Simulation summary

Crystal	Space group	System	Theory	Remark	Result
Y₂NiBeSi₂	Pmm2, No. 25	-	r2SCAN meta-GGA	-	energy of formation -0.76 eV per atom
Sb₂Se₃	P-3m1, No. 164	temperature: 300	Boltzmann equation in PET-MAD, on a structure that the potential relaxed and DFT didn't	-	mean width of the phonons, as a share of their frequency, at 300 K by the Boltzmann equation in a learned potential 12.12 %
K4BaU3O12	Fmm2	-	r2SCAN+rVV10 with independent particles and HSE06's gap, where absorption reaches 1 per μm	by direct transitions alone, 0.72 eV above the indirect gap	photon energy at which absorption reaches 1 per μm 4.64 eV
Ba2MgB3C3O9N3	R3	-	HSE06 hybrid DFT	-	calculated band gap 6.24 eV